Compound & Space group & System & Method & Remark & Result \\
\hline
gas-phase dissociative electron attachment e⁻ + InH3(SMe2) → InH2(SMe2) + H⁻ & - & - & r2SCAN-D4//ωB97X-D3(BJ) & not checked against measurements & thermodynamic threshold energy at 0 K 2.33 eV \\
B4 zinc oxide & - & Ni substituting for Zn, lowest-energy configuration for each charge state & hybrid DFT (HSE06) & not checked against measurements & P_min (q = 0), lowest principal value of the elastic dipole tensor Pij (P > 0 for expansion) -1.0 eV; second-largest principal component of the elastic dipole tensor for charge state 0 (positive if the defect expands the lattice) -0.5 eV; largest principal value of the elastic dipole tensor in charge state 0 (positive for lattice expansion) 1.1 eV \\
vacuum-separated HfO2 (110) slab containing 8 cation planes and constructed from the tetragonal structure (space group P42/nmc) & - & clean slab, indexed to a 3.6 × 3.6 × 5.2 Å bulk cell & r2SCAN+rVV10 & not checked against measurements; it may have no barrier to the lower form; only metastable & magnitude of the lateral cation–anion polar displacement at the film's mid-thickness 0.027 Å; out-of-plane polar displacement of cations relative to anions at the film centre (magnitude) 0.000 Å \\
Cu(NH3) + Cl⁺ + 2e⁻ channel in the electron ionization of gas-phase CuCl(NH3) & - & - & PBE0-D3(BJ)//ωB97X-D3(BJ) & not checked against measurements & thermodynamic threshold energy at 0 K 17.85 eV \\
the reaction Si2H6* + Cl* → SiH3SiH2* + HCl* on Si-terminated tetragonal MoSi2(112) & - & - & RPBE//rev-vdW-DF2 & - & activation barrier with respect to the separately adsorbed reactants 1.63 eV \\
IGZO (InGaZnO4) & P2/m & Ir substituting for Ga, Ga and Zn ordered in rows, charge +3, spin 1/2, about Cs symmetry, nucleus: O with 1 Ir at 1.92 Å and 3 In at 2.30 to 2.33 Å, 1.92 Å from the atom with the most spin & r2SCAN on HSE06 geometries & - & eQV_zz/h at the ¹⁷O nucleus -5.20 MHz; ∫(ρ↑ − ρ↓) dV over the atom's Voronoi cell 0.100 electrons \\
Mg-substituted Pbca HfO2 (antipolar orthorhombic), Mg/(all cations) = 3.12%, compensating O vacancy site fraction = 1.56% & - & polar-phase (001) in-plane lattice, ε∥ = 0%, this phase in its lowest-energy epitaxial orientation, single quasirandom Hf31MgO63 supercell & DFT-PBEsol & not checked against measurements & relative energy (polar Pca2_1 film = 0) -12.3 meV per formula unit \\
wurtzite BeO & P63mc & P on O's site, neutral, 1 unpaired electron, 1e20 defects/cm³ & r2SCAN + T-matrix and Boltzmann transport & this method missed its lab check; leaves out scattering by the defect's spin or reorientation; the change in the bonds probably reaches beyond the atoms calculated & mean phonon-defect scattering rate at 3 THz (mass perturbation only) 0.15 ns⁻¹; mean phonon-defect scattering rate at 4 THz (mass perturbation only) 0.51 ns⁻¹; mean phonon-defect scattering rate at 6 THz (mass perturbation only) 3.7 ns⁻¹; mean phonon-defect scattering rate at 8 THz (mass perturbation only) 21 ns⁻¹; mean phonon-defect scattering rate at 12 THz (mass perturbation only) 40 ns⁻¹; mean phonon-defect scattering rate at 16 THz (mass perturbation only) 45 ns⁻¹ \\
reaction Sc(CH3NCH2)(N(CH3)2)2* → Sc(N(CH3)2)2* + CH3NCH2* on Al/Sc-terminated Al3Sc(111) & - & - & RPBE//rev-vdW-DF2 & - & reaction barrier measured from the adsorbed reactant 0.24 eV \\
amorphous phase of In-Ga-Zn-O with 2:1:1 cation stoichiometry & - & In atom (neighbours O at 2.10, 2.14, 2.19 and 2.25 Å; H at 1.83 Å; nearest metal Ga at 3.17 Å; 1.83 Å from the defect) at an O vacancy holding one H (charge +1; as H on metal; the missing O was bonded to 2 In and 1 Ga; nearest metals In at 2.1 Å, In at 2.1 Å, Ga at 2.8 Å, Zn at 3.7 Å and Ga at 3.9 Å) & LAK on r2SCAN geometries & such values missed their lab check, which had only other elements; a learned potential made the glass; includes a lasting rearrangement of the glass & ¹¹⁵In C_Q -165 MHz; electric-field-gradient (EFG) asymmetry η 0.39 \\
the reaction Ru(CO)5(g) + 5 N2O(g) → Ru(s) + 5 CO2(g) + 5 N2(g) & - & - & rev-vdW-DF2 & this method missed its lab check, putting depositions too far uphill & electronic reaction energy ΔEr -13.93 eV; Gibbs free energy change at 200 °C for gaseous reactants and products each at 1 bar -16.43 eV; Gibbs free energy change at 300 °C for gaseous reactants and products each at 1 bar -16.92 eV; Gibbs free energy change at 400 °C for gaseous reactants and products each at 1 bar -17.41 eV \\
D513 Cu2Al3(11-20) with one adsorbed C atom per cell & - & in-plane cell area 142 Å² & DFT (r2SCAN) & not checked against measurements; a wider cell would probably scatter more & k∥-conserving fraction of electron reflection 0.67; share of reflected electrons that change band 0.15 \\